Ti₂VMoN₂ [Imm2], [010] axis strained uniaxially by -1% | DFT-r2SCAN | density of states N(E) averaged over approximately E_F ± 0.2 eV 0.675 states/eV per atom | strain energy 1.423 meV atom⁻¹ | longitudinal stress in uniaxial tension (+) or compression (−) -3.582 GPa
SnSiTe, two-dimensional structure | DFT-r2SCAN | density of states N(E) averaged over approximately E_F ± 0.2 eV 0.403 states/eV per atom
EuGe2-type CaSi2 [P-3m1] | WC | density of states N(E) averaged over approximately E_F ± 0.2 eV 0.196 states/eV per atom | average band velocity magnitude at E_F 6.445 10⁵ m/s
In4P3As [R-3m], -0.8% biaxial strain in the (10-10) plane | DFT-PBEsol | density of states N(E) averaged over approximately E_F ± 0.2 eV 0.488 states/eV per atom | strain energy 1.016 meV atom⁻¹ | average in-plane stress (tensile positive) -1.046 GPa
ZrTi₃Si₂Ge₂ [Pm], pressure: 16 GPa | DFT-r2SCAN | density of states N(E) averaged over approximately E_F ± 0.2 eV 0.328 states/eV per atom
PtPb₄ [P4/nbm], pressure: 4.5 GPa | DFT-PBE (remark: doubtful: the k-mesh, or the interpolation on it, may be too coarse) | density of states N(E) averaged over approximately E_F ± 0.2 eV 0.470 states/eV per atom
MnCoPt3Ni3 [P-4m2], -0.75% biaxial strain in the (001) plane | WC | density of states N(E) averaged over approximately E_F ± 0.2 eV 1.292 states/eV per atom | degree of spin polarisation around E_F -50.98 % | largest atomic spin magnetic moment 3.034 Bohr magnetons
NbWVSi₆ [Fmm2] | rev-vdW-DF2 | density of states N(E) averaged over approximately E_F ± 0.2 eV 0.322 states/eV per atom